First-principles data

At the a mean-field microkinetic model on RPBE//rev-vdW-DF2 (worse than guessing on published processes) level, thermal atomic layer deposition of WSi₂ from W(CH₃)₆ followed by SiH₂I₂ on the Si-terminated (112) surface of tetragonal WSi₂ (doses: 10 Pa for 2 s then 100 Pa for 10 s, with 5 s purges) (remark: this model missed its lab check; growth from the precursor alone may be false; the model has no sink for the precursor's carbon, so any that stays limits growth; some by-products' volatility is assumed; saturation is unsure, as dense layers rebuild the surface; no growth of WSi2, with solid C favoured; that may be false, as this functional puts deposition too far uphill; not yet steady) shows a net Si growth per cycle (400 °C) of 0.0076 atoms/nm² and a net W growth per cycle (400 °C) of 0.00 atoms/nm².
According to a mean-field microkinetic model on rev-vdW-DF2 (worse than guessing on published processes), thermal ALD of TiSi2 on Si-terminated C54-TiSi2(111) from Ti(N(CH3)2)4, then SiH3Cl (doses: 10 Pa for 2 s then 100 Pa for 10 s, with 5 s purges) (remark: this model missed its lab check; growth from the precursor alone may be false; the model has no sink for the precursor's carbon, so any that stays limits growth; saturation is unsure, as dense layers rebuild the surface; no growth of TiSi2, with solid SiC favoured; that may be false, as this functional puts deposition too far uphill; the precursor alone deposits more if its residues can form a compound) has a net Si growth per cycle (300 °C) of 0.00 atoms/nm², a net Ti growth per cycle (300 °C) of 0.00 atoms/nm², a net Si growth per cycle (400 °C) of 0.029 atoms/nm² and a net Ti growth per cycle (400 °C) of 0.015 atoms/nm².
According to a mean-field microkinetic model on r2SCAN+rVV10//rev-vdW-DF2 (worse than guessing on published processes), thermally activated (plasma-free) ALD of TaSi₂ on TaSi₂(101̄2) with Si termination, half-cycles in the order TaI₅, SiH₄ (doses: 10 Pa for 2 s then 100 Pa for 10 s, with 5 s purges) (remark: this model missed its lab check; growth from the precursor alone may be false; saturation is unsure, as dense layers rebuild the surface; no growth of TaSi2; that may be false, as this functional puts deposition too far uphill; not yet steady) has a net Si growth per cycle (100 °C) of 0.00 atoms/nm² and a net Ta growth per cycle (100 °C) of 0.00 atoms/nm².